Calculated properties

K3BF6 in Fm-3m / r²SCAN+rVV10 / crystal density: 2.99 g/cm3 / decomposition energy ΔEd (compound minus competing phases): 297 meV/atom / cohesive energy: 4.30 eV per atom
NaGeP in P63mc / rev-vdW-DF2 / atomic volume: 21.8 Å³ per atom
RuGa2 in Fddd / DFT-r2SCAN / B0: 180 GPa
YMoF6 in Fm-3m / DFT-r2SCAN / crystal density: 3.30 g/cm3 / decomposition energy ΔEd (compound minus competing phases): 56 meV/atom / cohesive energy: 5.36 eV per atom
BeSiN2 in Cm / DFT-HSE06 / calculated direct gap Eg^dir: 6.14 eV / crystal density: 3.25 g/cm3 / decomposition energy ΔEd (compound minus competing phases): 41 meV/atom; vs expt.: BeSiN2 (wurtzite, P63mc): density 3.24 g/cm³ (calculated from lattice parameters, X-ray)
MnF3 in C2/m / r²SCAN+U / formation energy from the elements: -2.67 eV per atom; vs expt.: MnF3 (C2/c): formation enthalpy -261 kcal/mol (298.15 K)
KLaTi2O6 in R3 / DFT-r2SCAN / crystal density: 5.13 g/cm3 / decomposition energy ΔEd (compound minus competing phases): 43 meV/atom / cohesive energy: 6.43 eV per atom
Cs2Tl3I5Br2 in P4/mmm / r²SCAN+rVV10, harmonic / lowest zone-center optical phonon frequency from r2SCAN (imaginary modes shown as negative): 8 1/cm / ω_max(Γ) (r2SCAN, no LO-TO splitting): 173 1/cm / r2SCAN frequency of the softest cell-doubling mode (imaginary shown as negative): 4 1/cm / frequency of the most unstable phonon mode from r2SCAN (negative, or 0 if all modes are stable): 0 1/cm / ω_max (r2SCAN): 173 1/cm / average phonon frequency (r2SCAN): 57 1/cm
LaCN2 in R-3m / r²SCAN+rVV10 / calculated E_gap: 0.00 eV
GdI2Cl in C2/m / r²SCAN+rVV10 / crystal density: 4.55 g/cm3 / decomposition energy ΔEd (compound minus competing phases): 38 meV/atom / cohesive energy: 4.05 eV per atom
SmMoO3 in Pnma / r²SCAN+U / maximum altermagnetic spin splitting: 0.17 eV / mean altermagnetic spin-splitting energy ⟨ΔE⟩: 0.018 eV / stabilization energy of the best altermagnetic state over the best non-altermagnetic state: 6.5 meV per magnetic atom
AgTiF6 in Pmc21 / r²SCAN+U / formation energy from the elements: -2.63 eV per atom
CaAcF5 in P4/mmm / DFT-r2SCAN / crystal density: 6.39 g/cm3 / decomposition energy ΔEd (compound minus competing phases): 49 meV/atom / cohesive energy: 5.82 eV per atom
LuGaN2 in P3m1 / HSEsol / calculated E_gap: 2.91 eV
antifluorite Be2C / DFT-r2SCAN / B0: 207 GPa
Cr2UO6 in P-31m / r²SCAN+rVV10 / magnetization M: 0.00 Bohr magnetons per atom